First-principles data

| Formula | Space group | Case | Functional | Formation energy [eV] |
|---|---|---|---|---|
| Ba7Al4Ge9 | Fmm2 | neutral Ge vacancy (site 3 of 5), 40-atom cell, from the pure elements | r²SCAN | 1.80 |